Calculated properties

Crystal	Symmetry	Case	Theory	Remark	Result
Na₆LaLuAs₄	C2/m	-	HSE06 hybrid DFT	-	theoretical band-gap energy 1.42 eV
CaMg₄Sn₃	P4/mmm	Mg-site Cd, with 25% cadmium	HSE12s	-	DOS within ~0.4 eV of EF 0.212 states/eV per atom
KTbS₂	R3̄m	(112̄0)-oriented surface, 4.0-Å-thick slab	HISS	-	total magnetic moment per atom 1.50 μB/atom
Fe5Co4Pd	P4/m	(101) surface, 10.4 Å film	r2SCAN meta-GGA	-	total magnetic moment per atom 2.31 μB/atom
ordered Sn₀.₆Ge₀.₄SSe	Cm	two-dimensional (2D) nanosheet, 1-layer slab	rVV10	-	orientationally averaged effective hole mass (harmonic average) 0.513 m_0
TaAlB	Cmcm	(100)-oriented surface, 4.9-Å-thick slab	HISS	-	theoretical band-gap energy 0.00 eV
La₃InO	R3̄m	-	HISS	-	DOS within ~0.4 eV of EF 0.521 states/eV per atom
ordered Rb₀.₈K₀.₂H	R3̄m	neutral H vacancy (site 2 of 3), supercell of 40 atoms	mBEEF	-	M_tot per cell 1 Bohr magnetons; maximum local spin moment 0.018 Bohr magnetons
ordered In₀.₃₇₅Ga₀.₆₂₅Se₀.₇₅S₀.₂₅	Pm	neutral S vacancy (next to 3 Ga), supercell size: 32 atoms, reference: pure elements	MACE-MPA-0 (machine-learned potential)	doubtful: it includes the strain energy of another functional's geometry	E_f 2.88 eV
ordered In₀.₅Ga₁.₅NSb	R3m	(112̄0)-oriented surface, 7.6-Å-thick slab	HSE06 hybrid DFT	-	ionization potential 4.87 eV
Mg₂Ir₂Si	P4/mbm	-	r2SCAN meta-GGA	-	ΔEf -0.60 eV atom⁻¹
Ba₃Y₂O₆	I4/mmm	(101)-oriented surface, 8.5-Å-thick slab	r2SCAN meta-GGA	-	surface energy σ 0.69 J/m²